DFT-PBE gives CoVZr in Amm2, no. 38 a cell volume per atom of 15.1 Å3/atom. PET-OMAD-S (machine-learned potential) predicts that TiCuRbN₂ in P-4m2, no. 115 has a cell volume per atom of 16.3 Å3/atom. CHGNet 0.3.0 (machine-learned potential) gives GaSb3SeTe5 in Imm2 (+1% uniaxial strain along [010]) a cell volume per atom of 31.0 Å3/atom. MACE-MPA-0 (machine-learned potential) predicts that GaAlCO in R3m, no. 160 (under 5 GPa pressure) has a cell volume per atom of 11.8 Å3/atom. SevenNet-l3i5 (machine-learned potential) gives CoNi3Si4 in Pm a cell volume per atom of 12.1 Å3/atom. SevenNet-l3i5 (machine-learned potential) predicts that ordered W₀.₅Mo₀.₅SiC₂ in P3m1, no. 156 (P3m1 configuration, 10% heteroatomic pairs) has a cell volume per atom of 11.7 Å3/atom. MACE-MPA-0 (machine-learned potential) predicts that ordered ZnS₀.₅Se₀.₅ in P3m1, no. 156 (-1% uniaxial deformation along [0001]) has a cell volume per atom of 21.9 Å3/atom. DFT-PBE predicts that MnLiAs in P4/nmm, no. 129 has a cell volume per atom of 16.8 Å3/atom.